Calculated properties

Crystal, Symmetry, Method, Modulus of rigidity (Hill average) [GPa], Young's modulus E in the Hill approximation [GPa], Elastic constant C11 [GPa], Elastic constant C12 [GPa], Elastic constant C13 [GPa], Elastic constant C33 [GPa]
BaSr2Fe2SnO9, P-3m1, MACE-MPA-0 (machine-learned potential), 68.63, 174.6, 224.3, 87.30, 74.10, 228.4